HISS+SOC gives the (100) surface plane of orthorhombic KPdH (potassium palladium hydride) in Cmcm (d_slab = 10.9 Å) a calculated direct gap E_g,dir of 1.944 eV. r2SCAN+rVV10 predicts that Pd substituting for Cu (next to 8 Cu and 4 Pt) in Pt2AuCu5 in I4/mmm (1 in 20) has a substitution energy of -0.13 eV. BLYP gives the (111) surface plane of cubic Fr2TaCl6 (francium tantalum chloride) in Fm-3m (d_slab = 18.0 Å) an E_vac − E_F of 2.96 eV. HISS+SOC predicts that a (11-20) slab of Cs3K2AuAs2 (cesium potassium gold arsenide) (≈9-Å-thick layer with the outermost Au substituted by Cu, indices in the ordered crystal's lattice basis) (remark: doubtful: this k-mesh is coarse for a metal) has a CBM depth below vacuum of 1.76 eV. HSE03 predicts that cubic Ta-Ru-Pt compound TaRuPt4 in F-43m has a magnetic moment per atom of 0.23 μB per atom. DFT-r2SCAN predicts that Hg_Zn (site 1 of 4) in monoclinic Cd2Zn4S3Se3 in Pm (1 out of 8) has an a-axis lattice constant of 7.053 Å, a b lattice parameter of 4.015 Å, a cell parameter along the c axis of 9.954 Å, a ⟨d⟩ from the doped site to its 4 NNs of 2.595 Å and a change in average atomic volume of 2.318 %. r2SCAN+D3(BJ)-ATM gives a hexagonal Mg-Pd-Au compound MgPd3Au3(10-11) slab in P6_3/m (d_slab = 7.6 Å) an electronic density of states near the Fermi level (within about 0.2 eV) of 0.313 states/eV per atom. MACE-MPA-0 (machine-learned potential) gives orthorhombic Sr-Ag-Bi compound SrAgBi in Pnma an E_f of -0.62 eV per atom. HISS gives tetragonal HfWTi2O8 (hafnium tungsten titanium oxide) in P-4m2 an electronic density of states near the Fermi level (within about 0.4 eV) of 0.128 states/eV per atom. HSE12s gives Fr2SnI4 in I4/mmm a calculated direct gap E_g,dir of 1.331 eV and a m_h* (harmonic average over directions) of 0.149 m_e. DFT-HSE06 gives monoclinic Ga2SbAs in Cm (remark: doubtful: it includes the strain energy of another functional's geometry) a ΔE_mix vs. P63mc GaAs and P63mc GaSb of 33.73 meV/atom. DFT-HSE06 gives neutral V_Mg in cubic Ba3MgO (barium magnesium oxide) in Pm-3m (40-atom supercell, referenced to the pure elements) (remark: doubtful: it includes the strain energy of another functional's geometry) an E_f of 0.66 eV. PBEsol+DMFT gives Ti3VAl2C2 in P-3m1 a largest persistent d-electron local moment in the paramagnet of 0.145 μB and a highest instantaneous on-site magnetic moment of the d electrons of 1.796 μB. DFT-r2SCAN gives BaZn3Ga in I4mm an electronic density of states near the Fermi level (within about 0.2 eV) of 0.525 states/eV per atom. WC gives triclinic K2H2SeS in P1 a calculated bandgap energy of 2.95 eV. PBEsol+U predicts that a monoclinic Cu2Ge3O8(110) slab in C2/m (d_slab = 9.7 Å) (remark: not the ground state) has a largest single-site spin moment (m_max) of 0.684 μB. DFT-HSE06 predicts that the (100) surface of LuCo2Ge2 in I4/mmm (5.8 Å film) has an E_vac − E_F of 4.13 eV. DFT-PBEsol gives rhombohedral HgZn4Te5 (mercury zinc telluride) in R3m an electron effective mass m* of 0.05 m_e. r2SCAN+rVV10 predicts that tetragonal Cs3MnCl5 (cesium manganese chloride) in I4/mcm has a largest single-site spin moment (m_max) of 4.384 μB. r2SCAN+SOC predicts that Al substituting for Ga in HfZr2Ga2 in P4/mbm (1 in 12) has an electronic density of states near the Fermi level (within about 0.4 eV) of 0.969 states/eV per atom. DFT-HSE06 predicts that Au_Ag in tetragonal Ru-Co-Ag compound Ru6CoAg in P4/mmm (1 out of 4) has an electronic density of states near the Fermi level (within about 0.4 eV) of 0.835 states/eV per atom. DFT (LDA) gives Co2GaGe2 in P-3m1 an electronic density of states near the Fermi level (within about 0.2 eV) of 0.327 states/eV per atom, a Hill shear modulus of 67.03 GPa, a Young's modulus (Voigt–Reuss–Hill average) of 176.8 GPa, an elastic stiffness c11 of 232.8 GPa, an elastic stiffness c12 of 106.1 GPa and an elastic stiffness c13 of 115.7 GPa. r2SCAN+SOC predicts that a tetragonal Zr-Nb-Zn compound Zr4NbZn5(110) slab in P4/mmm (d_slab = 9.5 Å) has a calculated bandgap energy of 0.00 eV. PET-OMat-S (machine-learned potential) gives rhombohedral Ba-Pd-Li-Zn compound BaPdLiZn in R3m an atomic volume of 25.1 A^3/atom.